First-principles data

platinum dialuminide in Fm-3m, no. 225, freestanding 3.15-nm-thick (100)-oriented thin film, 21 atomic planes, both outermost planes Al, [011] transport at 300 K by RPBE on rescaled r2SCAN geometries (remark: not checked against measurements) => Sharvin conductance per width GSh/W at a Fermi-level offset of -0.2 eV 32.3 G₀/nm, Sharvin conductance per width GSh/W at a Fermi-level offset of -0.1 eV 31.6 G₀/nm, Sharvin conductance per width GSh/W at a Fermi-level offset of +0.1 eV 30.9 G₀/nm, Sharvin conductance per width GSh/W at a Fermi-level offset of +0.2 eV 31.7 G₀/nm
gas-phase reaction of Mo(C6H6)(CO)2 with CH4 giving the oxidative-addition product MoH(C6H6)(CH3)(CO)2 by transition-state theory with Eckart tunneling on r2SCAN-D4//ωB97X-D3(BJ) (remark: the same calculation in ωB97M-V missed its lab check on rates; part of the path wasn't followed, so the barrier may be higher; may be far slower at low pressure) => decadic logarithm of the reaction rate constant in cm³ per molecule per second at 100 °C in the high-pressure limit -16.4, decadic logarithm of the reaction rate constant in cm³ per molecule per second at 200 °C in the high-pressure limit -15.6, decadic logarithm of the reaction rate constant in cm³ per molecule per second at 300 °C in the high-pressure limit -15.0, decadic logarithm of the reaction rate constant in cm³ per molecule per second at 400 °C in the high-pressure limit -14.6
zinc-blende SiGe in F-43m, no. 216, boron on the germanium site paired with a germanium vacancy, ordered alloy, total magnetic moment 0 μB for q = -1 and 1 μB for q = -2, metastable configuration for q = -1 by HSE06 (remark: the same atoms are lower as another defect; the spin is unsure; the pair isn't bound at some charges; other motions may carry the capture; such barriers missed their lab check, and real ones can be far lower) => electron capture barrier from Marcus theory (initial charge state -1) 0.10 eV, Eb (Marcus), hole capture, q = -2 0.32 eV
bare tetragonal SrTiO3(001), SrO-ended, recoil ejection of O from the surface, kick along the outward normal to the O atom, which has 1 O-Ti and 4 O-Sr bonds to the surface and is outermost, 1.21 nm² cell at 0 K, one trajectory after a recoil of 10.05 eV by r2SCAN molecular dynamics (remark: the fragment may still share charge with the slab where its flight was stopped) => PE gain (t = 45.57 fs) 6.45 eV, PE gain (t = 53.79 fs) 7.13 eV